formula  symmetry  system  method  remark  formation energy per atom [eV atom⁻¹]  observed
ZnNa6Ge2  C2/m  -  DFT (PBEsol)  -  -0.09  -
hexagonal GaTe  P63/mmc  -  PET-OMAD-S (machine-learned potential)  doubtful: it includes the strain energy of another functional's geometry  -0.31  GaTe (C2/m): formation enthalpy = -78 kJ/mol (298 K, calorimetry)
SrPbHfTiO6  I-4  -  DFT (PBE)  -  -2.86  -
Sn2ZnO5  Cmcm  -  MACE-MPA-0 (machine-learned potential)  -  -1.70  -
SnPbO3  R3c  -  PW91  doubtful: it includes the strain energy of another functional's geometry  -1.44  -
Al4YN5  C2/m  -  DFT (r2SCAN)  -  -1.37  -
Pt3Fe3Sb2As  P-6  -  DFT (PBE)  -  0.09  -
BiSbSTe2  R3m  -  PET-OMat-S+D3(BJ) (machine-learned potential)  -  -0.20  -
ordered Mg0.75Zn0.25S  P-43m  -  MACE-MPA-0 (machine-learned potential)  -  -1.26  -
SnO2  R32  -  MACE-MPA-0 (machine-learned potential)  -  -1.45  SnO2 (tetragonal, P42/mnm): formation enthalpy = -580.7 kJ/mol (298 K)
Al4CuRu  I422  -  vdW-DF-C09  doubtful: it includes the strain energy of another functional's geometry  -0.27  -
ordered Mg0.2Zn0.8O  R3m  -  SevenNet-0+D3(BJ) (machine-learned potential)  -  -1.73  -
TiZrHfN3  Imm2  -  SevenNet-l3i5 (machine-learned potential)  -  -1.73  -
SnSi2CGe2  P3m1  -  DFT (LDA)  -  0.27  -
AlSc2YN4  Pmm2  -  DFT (LDA)  doubtful: it includes the strain energy of another functional's geometry  -1.95  -
NiPtTi2Si2  Pmc2_1  -  MACE-MPA-0 (machine-learned potential)  -  -0.93  -
NbTi2N3  I4/mmm  -  DFT (PBE)  doubtful: it includes the strain energy of another functional's geometry  -1.42  -
Ti2N2S  Cmc2_1  -  MACE-MPA-0 (machine-learned potential)  -  -1.28  -
In3Ag2CuNi6  P-6m2  -  DFT (LDA)  doubtful: it includes the strain energy of another functional's geometry  0.08  -
Bi4Sb2Te9  C2/m  -  PET-OMat-S+D3(BJ) (machine-learned potential)  -  -0.19  -
ordered Sn0.5Ge0.5O2  C2  -  SevenNet-0 (machine-learned potential)  -  -1.49  -
Al2Ga3P3As2  Cm  -  DFT (r2SCAN)  doubtful: it includes the strain energy of another functional's geometry  -0.56  -
BiSbTe3  R3m  -  r2SCAN+rVV10  doubtful: it includes the strain energy of another functional's geometry  -0.19  -
Cd2ZnMg3O6  Pm  -  DFT (r2SCAN)  -  -2.09  -
In6Se3TeS2  Cm  -  r2SCAN+rVV10  -  -0.64  -
AlInNSb  R3m  -  PET-OMAD-S (machine-learned potential)  -  -0.02  -
Cd2CaP2  P-3m1  -  PET-OMAD-S+D3(BJ) (machine-learned potential)  -  -0.60  -
AlSe  C2/m  two-dimensional crystal, 1 layer  r2SCAN+D4  -  -0.71  -
Cd4Mg2SSe5  P3m1  -  DFT (PBE)  -  -0.84  -
SnHfSr2O6  I4/m  -  DFT (LDA)  doubtful: it includes the strain energy of another functional's geometry  -3.17  -
ordered Ge0.5Si0.5O2  C222_1  -  LAK  doubtful: it includes the strain energy of another functional's geometry  -2.40  -
W6C5  C2/m  -  DFT (r2SCAN)  -  0.10  -